Calculated properties

Q: What does PBEsol+D3 give for a sheet of InGa2Te2Se [Cm] (2 layers)?
A: The IP is 5.03 eV.

Task: estimate the HSE06 hybrid DFT result for a (010)-oriented SnPtO<sub>4</sub> surface [No. 65] (d<sub>slab</sub> = 9.9 Å).
Answer: IP 6.85 eV